[DFT-PBEsol] SrCa2Ga (P4/mmm): volume = 34.4 Å³ per atom
[r²SCAN+D3(BJ)] 1T-Ta2CS2, two-dimensional crystal, 3L: work function = 5.50 eV
[PET-MAD-S 1.6 (machine-learned potential)] Mg2ScPd (No. 63), Ta replacing Sc, substitution level 1/6: substitution energy = 2.08 eV
[SCAN] NaRuBi2O6 (No. 146), neutral Na interstitial, 30-atom cell, chemical potentials of the pure elements (remark: doubtful: it includes the strain energy of another functional's geometry): formation energy = -0.67 eV